crystal; space group; system; theory; remark; result
c-[C(CH2CH3)(O)CCHCHCHCH]* + O* → c-[C(CH2CH3)(O)CCCHCHCH]* + OH* on Mo(321); -; -; RPBE//rev-vdW-DF2; not checked against measurements; reaction energy at infinite separation of the adsorbed species -0.11 eV
InGaZnO4 in the amorphous phase; -; "O atom (bonded to 3 In and 1 Ga; 3.21 Å from the defect) at interstitial H (charge -1; as H on metal; nearest metals Zn at 1.7 Å, In at 1.9 Å, Zn at 2.6 Å, Zn at 3.4 Å and Ga at 3.4 Å)"; r2SCAN; "such values missed their lab check; a learned potential made the glass; usually not the lowest form at this charge"; "nuclear quadrupole coupling constant C_Q of ¹⁷O -1.43 MHz; quadrupolar asymmetry parameter ηQ 0.82"
reaction of [Sb(OH)4]⁻ with C2H4O2 in water to give [Sb(C2H3O2)(OH)3]⁻ and H2O; -; ligand, in any protonation state: acetate; ωB97M-V/SMD//B3LYP-D4 with 12 explicit outer waters; not checked against measurements, and ωB97M-V/SMD's mean absolute error on binding constants is 1.8 log units; "common logarithm of the reaction equilibrium constant at 25 °C 7.7; standard free energy of reaction (ΔG°_r, 25 °C) -43.7 kJ mol⁻¹"
gaseous HfEt; -; -; PBE0-D3(BJ); -; "Hf-C internuclear separation (center-ligand) 2.129 Å; IAO net atomic charge on the central hafnium atom 0.30 e; central-atom Hf charge from Bader charge analysis 0.52 e"
rock salt GaN with Zn on 8.33% of the cation sites and O on 8.33% of the anion sites; -; stress-free, one quasi-random Ga44Zn4N44O4 cell; r2SCAN+rVV10; this method missed its lab check; ΔE vs. wurtzite (B4) 804.8 meV per formula unit
amorphous In-Ga-Zn oxide (In:Ga:Zn = 5:1:6); -; O atom (neighbours Zn at 1.95 Å (which has 4 O), In at 2.04 Å (5 O), In at 2.09 Å (6 O)), defect-free, quenched sample 4, 1 eV broadening, energy scale calibrated to ZnO's measured peak; LAK with a full core hole on r2SCAN geometries; "such values missed their lab check; a learned potential made the glass"; "E_onset (O K-edge, σ = 0.25 Mb) 531.39 eV; E_centroid (O K-edge XAS, 528–548 eV) 538.27 eV; X-ray absorption peak energy Ep (O K edge, 1st of 4 peaks) 533.1 eV; O K-edge photoabsorption peak location (no. 2 of 4) 535.2 eV; energy position of peak 3 of 4 in the O K-edge absorption spectrum 537.9 eV; energy of the 4th of 4 peaks in the oxygen K-edge X-ray absorption spectrum 546.0 eV"
Zn(Me-amd) adsorbed on Ru(0001); -; Me-amd: N,N'-dimethylacetamidinate; rev-vdW-DF2; some starts fell apart, so it may be short-lived; "net adsorbate charge (Bader partitioning of the electron density) -0.12 e; work-function difference between the surface with and without the adsorbate, one adsorbate per 1.02 nm² -1.54 eV; highest harmonic wavenumber of the adsorbate 3077 cm-1"
the aqueous equilibrium [Mn(H2O)6]²⁺ + H2PO4⁻ ⇌ [Mn(H2PO4)(H2O)5]⁺ + H2O; -; ligand, in any protonation state: phosphate; ωB97M-V/SMD//B3LYP-D4 with no outer waters; "this method missed its lab check; the method's mean absolute error on like measurements is 8.1 log units"; "binding constant expressed as log10 K at 25 °C 5.3; standard free energy of reaction (ΔG°_r, 25 °C) -30.5 kJ mol⁻¹"
the gas-phase reaction B(OtBu)3 + H2S → B(OtBu)2(SH) + tBuOH; -; -; r2SCAN-D4//PBE0-D3(BJ); not checked against measurements; ΔH_rxn at 298 K 64.8 kJ mol⁻¹
second transition state for hydrolysis of the Si–O bond in the SiO2 cluster model Si(OSiH3)(OH)2-OSiH3 in water; -; "3 further explicit waters, in pure water, associative path; at this point: 2 H transfers"; B3LYP-D4/C-PCM; -; "length of the Si–O bond to the leaving group 1.754 Å; imaginary frequency magnitude 642 cm-1"
TiN(100) (clean surface); -; "tricarbonyl(trimethylenemethane)ruthenium adsorbed on a full inhibitor layer of 1,2,4-triazole (bound by triazole → C2H2N3* + ½ H2; 5.6 per nm²), 1.78 nm² surface unit cell, gas-phase pressure of 10 Pa"; transition-state theory on rev-vdW-DF2//r2SCAN+rVV10; "not checked against measurements; with estimated vibrations"; log10 of the equilibrium fractional coverage by the intact molecule at 250 °C, ignoring reactions -9.3
wurtzite GaN with Sc on 50% of the cation sites; -; (0001) film at -2% biaxial strain, one quasi-random Ga24Sc24N48 cell, uniform polarization reversal through the layered hexagonal structure; PBEsol; -; spontaneous polarization Ps (half the switched charge along c) 115.0 μC/cm²
gaseous Mo(NMe2)3⁻; -; triplet, anion of: tris(dimethylamido)molybdenum; B2GP-PLYP-D3(BJ)//ωB97X-D3(BJ); "spin-contaminated; an electronic state is unsure"; ΔE_elec (quintet − triplet) 0.28 eV
β-SrSi2; I41/amd; r2SCAN structure; r2SCAN + Boltzmann transport with a constant relaxation time; "this method missed its lab check on Hall coefficients for a constant mean free path; a component's sign depends on the scattering that is assumed"; "ordinary Hall coefficient for B ∥ a and ωcτ ≪ 1 at 295 K (RH < 0 for electrons) 3.64 ×10⁻¹⁰ m³/C; weak-field ordinary Hall constant at 295 K for a c-axis field (positive if hole-like) 0.253 ×10⁻¹⁰ m³/C; orientationally averaged weak-field ordinary Hall coefficient at 295 K 2.51 ×10⁻¹⁰ m³/C"
the gas-phase reaction BiH2(NH2) → BiH + NH3; -; -; transition-state theory on ωB97M(2)//PBE0-D3(BJ); "not checked against measurements; the products need a change of spin"; "common logarithm of the unimolecular rate coefficient in the high-pressure limit (s⁻¹), 200 °C -4.0; common logarithm of the unimolecular rate coefficient in the high-pressure limit (s⁻¹), 300 °C -1.0; common logarithm of the unimolecular rate coefficient in the high-pressure limit (s⁻¹), 400 °C 1.2"
rhombohedral Sb2Te3; R-3m; interstitial Cu; HSE06 + a hydrogenic model with r2SCAN's band mass; "an unsure finite-size correction; a lower state may be missing; spin-orbit coupling matters here, and is left out; less sure for a partly filled d or f shell; this method missed its lab check"; "trap level Et − Ev (+/0) 0.43 eV; trap depth Ec − Et (+/0) 0.00 eV"